Simulation summary

At the r²SCAN+rVV10 level, MgScVS4 [P4122, no. 91] (remark: the magnetic order is undecided) shows a net magnetic moment of 0.3 μB/atom. At the r²SCAN+U+rVV10 level, the (11-20) surface of K4MnCl6 [R-3c] shows a surface energy of 0.3 J/m2.